Calculated properties

Within PBEsol on HSE06 geometries, the point defect Pt_Al in Al1 N1 (charge -2, spin 1/2, about C1 symmetry, nucleus: N with 4 Al at 1.88 to 1.91 Å, 3.21 Å from the atom with the most spin) is found to have an isotropic hyperfine parameter A_iso of ¹⁴N of 6.86 MHz, a dipolar hyperfine coupling T of ¹⁴N (A∥ = A_iso + 2T) of 1.08 MHz and a ∫(ρ↑ − ρ↓) dV over the atom's Voronoi cell of 0.024 electrons.
Within DLPNO-CCSD(T)/CBS//B3LYP-D4 plus ωB97M-V/SMD solvation with no outer waters, the aqueous equilibrium [Pt(C2H3N3)(H2O)3]²⁺ + C2H3N3 ⇌ [Pt(C2H3N3)2(H2O)2]²⁺ + H2O (ligand, in any protonation state: 1,2,4-triazole) (remark: the same calculation in ωB97M-V/SMD missed its lab check; the method's mean absolute error on like measurements is 9.5 log units) is found to have a log K for binding at 25 °C of 12.6.
The point defect Os_Zr in m-ZrO2 (charge -3, spin 1/2, about C1 symmetry, nucleus: O with 1 Os at 2.01 Å and 3 Zr at 2.09 to 2.24 Å, 2.01 Å from the atom with the most spin) was studied in DD-PBE0 on HSE06 geometries (remark: this charge is never the stable one), where its ¹⁷O Fermi contact term equals -0.02 MHz, its A_dip(¹⁷O) (A∥ = A_iso + 2A_dip) equals -7.60 MHz and its ∫(ρ↑ − ρ↓) dV over the atom's Voronoi cell equals 0.061 electrons.
The Sr_Hf–Sr_Hf complex in ferroelectric orthorhombic HfO2 (lowest-energy configuration for each charge state) was studied in HSE (remark: not checked against measurements), where its relaxation volume for q = -1, E_F at the VBM equals 27.9 Å³ and its relaxation volume ΔV_rel of the -1 charge state, Fermi energy at the conduction band edge equals 26.5 Å³.